With rev-vdW-DF2, we obtain for Si3H8* → SiH3SiH2SiH2* + H* on the Sc/Si-terminated ScSi(010) surface (lattice constants c < a < b) (remark: this method missed its lab check; it probably has a faster way to split) an activation energy from the adsorbed reactant of 0.09 eV and a transition-state energy relative to the gas-phase reactant of -2.18 eV. Calculations on Si-doped tetragonal HfO2 (P42/nmc) with 6.25% of the cation sites substituted (ε_xx = ε_yy = +2% referred to the polar phase's (111) plane, this phase's own lowest-energy orientation, one SQS realization, Hf30Si2O64) with r²SCAN (remark: not checked against measurements; the tetragonal cell is distorted, and is tetragonal only on average) yield an ε_∞ (mean) of 4.58. Calculations on the etch step *Hf + *OH + HF(g) + NH3(g) → *Hf-F + H2O(g) + NH3(g) (HF turning OH into H2O, with NH3 as the proton's relay) on hydroxylated monoclinic HfO2(-111) with 2.3×10¹⁴ terminal and 2.3×10¹⁴ bridging OH/cm² (1.31 nm² surface cell) with r2SCAN+rVV10 yield a bond length of the newly formed Hf–F bond in the product state of 1.94 angstrom. With r2SCAN+rVV10, we obtain for a free-standing (100) film of 8 cation layers cut from tetragonal (P42/nmc) ZrO2 (indexed on a 3.6 × 3.6 × 5.2 Å cell, with 2 H2O taken up on each face per 37 Å² cell) (remark: this method missed its lab check) a surface formation energy (mean of both faces, relative to the crystal and free H2O at 0 K) of 0.3 J/m². Calculations on an O atom (bonded to 2 Ga and 2 Zn; 2.51 Å from the defect) at interstitial H (charge -1; as H on metal; nearest metals Zn at 1.7 Å, Ga at 1.7 Å, Zn at 2.9 Å, Zn at 3.0 Å and In at 3.3 Å) in amorphous 1:1:2 indium-gallium-zinc oxide with LAK on r2SCAN geometries (remark: such values missed their lab check; a learned potential made the glass; usually not the lowest form at this charge; includes a lasting rearrangement of the glass) yield a ¹⁷O quadrupolar coupling constant C_Q of 2.56 MHz. With transition-state theory on r2SCAN+rVV10, we obtain for pyridine adsorbed on amorphous MoO3 slab with a surface OH density of 4.1 per nm², modeling the native oxide on molybdenum (1.46 nm² supercell) (remark: not checked against measurements; one patch of a glass that a learned potential made) an Arrhenius activation energy for molecular desorption (250 °C) of 0.76 eV, a base-10 logarithm of the Arrhenius A factor for non-dissociative desorption in s⁻¹ at 250 °C of 17.5, a log10 k_des (k_des in s⁻¹) for desorption of the intact molecule at 150 °C of 8.3, a log10 k_des (k_des in s⁻¹) for desorption of the intact molecule at 250 °C of 10.1, a log10 k_des (k_des in s⁻¹) for desorption of the intact molecule at 350 °C of 11.3 and a log10 k_des (k_des in s⁻¹) for desorption of the intact molecule at 450 °C of 12.1. Calculations on Gd/Ta co-doped tetragonal ZrO2 (P42/nmc) with 12.5% Gd and 12.5% Ta on the cation sites (fully relaxed, single Zr24Gd4Ta4O64 SQS) with r²SCAN (remark: the same calculation in r2SCAN+rVV10 missed its lab check) yield a total energy difference with respect to the polar Pca2_1 polymorph of -18.4 meV per formula unit. Calculations on AlH3 on Al-terminated γ-TiAl(110) with detailed balance with unit sticking on optB88-vdW//rev-vdW-DF2 (remark: the same calculation in rev-vdW-DF2 missed its lab check on binding energies) yield a log10 of the thermal desorption rate constant k_des in s⁻¹ at 200 °C of -3.4, a log10 of the thermal desorption rate constant k_des in s⁻¹ at 300 °C of 0.0 and a log10 of the thermal desorption rate constant k_des in s⁻¹ at 400 °C of 2.4. With r2SCAN on r2SCAN+rVV10 geometries, we obtain for a surface Ru atom (bonded to 2 H and 9 Ru; level with the adsorbate-free surface's top heavy atom; one of 3 alike) beside reacted NEt3 (turned into C6H16N (with H from the slab, with no bond to the surface)) on H/Ru(0001) (1 ML, fcc hollow) (θ = 0.99 nm⁻²) (remark: other products may be lower) a ground-state Bader charge of Ru of 0.09 e and a final-state Bader charge of Ru, including the core-hole charge of -0.21 e. Calculations on a lone Mo adatom on stepped Ir(111) at the B step (triangular microfacet) with transition-state theory on r2SCAN+rVV10 (remark: this method missed its lab check on barriers; the program warned about an electronic state) yield a per-path rate constant for hopping along the foot of the step at 25 °C of 0.039 s⁻¹, a per-path rate constant for hopping along the foot of the step at 100 °C of 21 s⁻¹, a per-path rate constant for hopping along the foot of the step at 250 °C of 28000 s⁻¹ and a per-path rate constant for hopping along the foot of the step at 400 °C of 1.5e+06 s⁻¹. With ωB97X-D3(BJ), we obtain for gaseous GeS (name: germanium monosulfide) a distance between the germanium and sulfur atoms of 1.998 angstrom. With HSE06, we obtain for GaPdY [Pnma, No. 62] (r²SCAN meta-GGA geometry, axes labelled c, a, b from longest to shortest) a specific Sharvin conductance, (111) plane of 0.484 ×10¹⁵ S/m². Calculations on free-standing SnO2 in the rutile structure (P42/mnm, (110) slab, thickness = 4 cation layers) (pristine surfaces, 2D lattice optimized, areas of the initial as-cut cell) with r2SCAN+rVV10 (remark: not checked against measurements; the k-mesh can miss a band edge) yield an electron affinity measured from the bulk E_C to the mean of the two surface vacuum levels of 6.61 eV. With transition-state theory on rev-vdW-DF2//r2SCAN+rVV10, we obtain for tricarbonyl(cycloheptatriene)molybdenum adsorbed on a full inhibitor layer of bis(dimethylamino)dimethylsilane (bound by SiMe2(NMe2)2 + H* → SiC4H12N* + C2H7N; 1.8 per nm²), less one molecule per cell, on amorphous Al2O3 with 7.2 OH/nm² (in-plane cell area 1.11 nm², pressure of the gas 10 Pa) (remark: not checked against measurements; one patch of a glass that a learned potential made; the slab has a lower form; with estimated vibrations) a log10 of the equilibrium fractional coverage by the intact molecule at 250 °C, ignoring reactions of -7.1. Calculations on one Cr atom on freestanding single-layer h-BN with an isolated N monovacancy (transition-state structure for through-plane migration across the sheet) with r2SCAN+rVV10 yield a height relative to the layer mid-plane (negative below) of -0.53 angstrom, a Bader effective charge of Cr, positive for electron loss of 0.99 e, a Hirshfeld spin population of Cr, N↑ − N↓ of 2.43 μ_B, a total magnetic moment of 3 μ_B, a distance of closest approach between Cr and N atoms of 1.88 angstrom and a distance of closest approach between Cr and B atoms of 1.95 angstrom. Calculations on w-AlN:Gd with Gd at 33.3% of cation sites ((0001)-oriented film at +2% epitaxial strain, biaxial, one Al32Gd16N48 special quasirandom structure, uniform switching through the hexagonal layered (h-BN-type) phase) with HSE06 on r2SCAN+rVV10 geometries (remark: not checked against measurements) yield a ferroelectric switching barrier of 277.3 meV per formula unit. With LC-ωPBE-D3(BJ)/SMD//B3LYP-D4, we obtain for the Si–H bond-breaking reaction of Si(GeH3)3–H, a cluster model for SiGe, with HF2⁻(aq) (3 additional explicit H₂O, etchant at 1 mol L⁻¹, associative reaction path) (remark: this method missed its lab check) a free energy of the pre-reaction complex with respect to the isolated reactants at 25 °C of 28.1 kJ mol⁻¹, a ΔG_TS1 vs. isolated reactants (Si–F bond making plus 2 H transfers, T = 25 °C) of 77.4 kJ mol⁻¹, a Gibbs free energy of the intermediate (adduct) relative to the separated reactants at 25 °C of 72.7 kJ mol⁻¹, a Gibbs energy change from the separated reactants to transition state 2 (Si–H bond scission accompanied by hydrogen transfer) at 25 °C of 97.1 kJ mol⁻¹ and a G_rel of the product complex (25 °C, reference: infinitely separated reactants) of -21.8 kJ mol⁻¹. Calculations on the gas-phase reaction TaCl4(OSiH3) → TaCl3(OSiH3) + Cl with a collision-limit estimate on PBE0-D3(BJ) (remark: not checked against measurements) yield an upper-bound log10 k(p→∞) at 200 °C, with k in s⁻¹ of -23.9, an upper-bound log10 k(p→∞) at 300 °C, with k in s⁻¹ of -16.7 and an upper-bound log10 k(p→∞) at 400 °C, with k in s⁻¹ of -11.7. With ωB97M-V//ωB97X-D3(BJ), we obtain for the gas-phase electron-impact dissociative ionization SiFBr + e⁻ → Br⁺ + SiF + 2e⁻ (remark: not checked against measurements) a thermochemical reaction threshold ΔE(0 K) of 15.64 eV. Calculations on the aqueous equilibrium [Bi(H2O)8]³⁺ + CH2N5⁻ ⇌ [Bi(CH3N5)(OH)(H2O)4]²⁺ + 3 H2O (ligand, in any protonation state: 5-aminotetrazolate) with r2SCAN-D4/SMD//B3LYP-D4 with 12 explicit outer waters (remark: the same calculation in ωB97M-V/SMD missed its lab check; the method's mean absolute error on like measurements is 1.9 log units) yield a log K for binding at 25 °C of 3.4. Calculations on the second intermediate in the aqueous cleavage of the Si-H bond of Si(AsH2)(SiH3)(OH)-H (a cluster model of silicon with arsenic) by OH⁻ (3 further explicit waters, etchant at 1 mol/L, associative path; at this point: with the bond broken and a new group on the center) with B3LYP-D4/C-PCM yield a r(Si–H_leaving) of 3.406 angstrom. Calculations on silver hopping between interstitial positions in diniobium nitride [P-31m, No. 162] with HSE06 on r2SCAN geometries (remark: not checked against measurements; a hybrid on so coarse a k-mesh is unreliable in a metal) yield a migration barrier within the (001) plane of 1.69 eV. Calculations on a surface Ta atom (bonded to 5 N, and to O of the adsorbate; 0.6 Å below the adsorbate-free surface's top heavy atom) beside reacted CO (turned into CNO (with N from the slab, on Ta)) on uncovered, distorted (100) face of TaN in its cubic phase (θ = 0.65 nm⁻²) with PBEsol ΔSCF on r2SCAN+rVV10 geometries (remark: its lab check passed, but had no case like this; the thin slab distorts; the surface is metastable, as it has a lower form; includes a rearrangement of the slab; the slab is probably too thin, so it may be 0.4 eV off; other products may be lower) yield a ΔBE(Ta 4f7/2) vs. the substrate peak of -0.09 eV. With r²SCAN, we obtain for an O atom (bonded to 1 Ga and 3 Zn; 3.99 Å from the defect) at an O vacancy (charge 0; the missing O was bonded to 4 Zn; nearest metals Zn at 1.7 Å, Zn at 1.8 Å, Zn at 2.0 Å, Zn at 2.1 Å and Zn at 2.8 Å) in amorphous 1:1:4 indium-gallium-zinc oxide (remark: not checked against measurements; a learned potential made the glass; with the core hole its sign may differ) an initial-state O 1s binding energy relative to the average for oxygen in the defect-free film of 0.69 eV and an initial-state ΔBE(O 1s) vs. the same atom without the defect of 0.04 eV. With rev-vdW-DF2//r2SCAN+rVV10, we obtain for the reaction [C2H3O2]* + Ru(tmm)(CO)3 → [C2H3O2]Ru(tmm)(CO)2* + CO (Ru(tmm)(CO)3 = tricarbonyl(trimethylenemethane)ruthenium) at a full inhibitor layer of acetic acid (bound by AcOH + OH* → C2H3O2* + H2O; 3.4 per nm²), less one molecule per cell, on amorphous SiO2 with 4.1 OH/nm² (1.45 nm² supercell) (remark: not checked against measurements; one patch of a glass that a learned potential made; the slab has a lower form) a final-state energy with products adsorbed, relative to reactants at infinite separation of 0.86 eV and a ΔE_rxn (separated reactants → separated products) of 1.02 eV. Calculations on an O vacancy near the interface of HfO2/SiO2 on the (001) surface of Si (0.3 Å into the Si from interface 1, the upper (001) face of Si against SiO2, total charge 0, reaction: Si-Si + H2 → Si-H + H-Si) with r2SCAN+rVV10 + transition-state theory with a kT/h prefactor (remark: one path at one site in one model; not checked against measurements) yield a decadic logarithm of the forward rate constant in 1/s, corrected for zero-point energy, at 125 °C of -16.4, a decadic logarithm of the forward rate constant in 1/s, corrected for zero-point energy, at 400 °C of -4.2, a log10(k_reverse [s⁻¹]) at 125 °C, incl. ZPE of -4.4 and a log10(k_reverse [s⁻¹]) at 400 °C, incl. ZPE of 2.9. Calculations on a parallel bilayer of WS2 sliding from AbA BcB to AbA CaC stacking (at -1% biaxial strain, sites lettered from the bottom, anions in capitals) with optB86b-vdW (remark: not checked against measurements) yield an in-plane lattice constant held at that of the equally strained single layer of 3.137 angstrom, a change in the electrostatic potential step (top vacuum minus bottom vacuum) of 107.5 mV, a half the magnitude of the change in 2D out-of-plane polarization on switching of 0.476 pC/m, a second-order 2D elastic constant C11 of a single sheet of 162.9 N/m and a second-order 2D elastic constant C12 of a single sheet of 33.5 N/m. Calculations on polar Pca2₁ ZrO2 with cation-site fractions of 9.38% Al and 9.38% V (σ = 0, Zr26Al3V3O64 SQS (one configuration), monodomain, direction 1 = longest axis, direction 3 = +P defined from the fluorite structure) with r2SCAN+rVV10 (remark: not checked against measurements; the polar phase is strongly distorted; functionals disagree widely) yield a piezoelectric coefficient e33 of -1.01 C/m². With B2GP-PLYP-D3(BJ)//ωB97X-D3(BJ), we obtain for gaseous BH(NH3) (name: amminehydridoboron) (remark: not checked against measurements; the ion is at best metastable) a VDE of the anion (dissociated into weakly bound fragments) of 0.44 eV. Calculations on lanthanum replacing hafnium paired with a vacancy of oxygen at the 180-degree domain wall on (100) in polar orthorhombic (Pca21) Hf0.5Zr0.5O2 (unchanged tetragonal pattern, no offset of the polar layers, alternating (001) cation layers, defect complex of charge +1 at (0, 0, 0) and (0.25, -0.25, 0.25) in the nonpolar parent's unit cell, 3-coordinated O site, one complex per 51 Å² of domain wall) with HSE06 on r2SCAN+rVV10 geometries (remark: not checked against measurements; the defect changes its form as the wall passes; the defect's form is only metastable; uncorrected for its images' field, which can attract the wall) yield an abs(ΔE) between the two domains of 0.413 eV. Calculations on the band of the O-H stretch of hydrogen-bonded OH bonded to two Ga (the 4th highest in wavenumber of 4 such; 2 modes per cell) on OH-covered β-Ga2O3(010) with 5.8 terminal OH nm⁻² and 5.8 bridging OH nm⁻² (cell area 1.4 nm²) with rev-vdW-DF2 (remark: not checked against measurements) yield an absolute IR intensity A per cell (E-field perpendicular to the surface) of 210 km/mol. Calculations on monoclinic (P21/c) ZrO2 with Ge on 3.12% of the cation sites and uncompensated vacancies on 1.56% of the O sites (stress-free, one quasi-random Zr31GeO63 cell) with HSE06 on r2SCAN+rVV10 geometries (remark: not checked against measurements) yield an E_HOMO − E_HOMO(polar Pca2_1 phase), anion-aligned of 0.09 eV and a ΔE_CBM vs polar Pca21 phase (anion alignment) of -0.10 eV.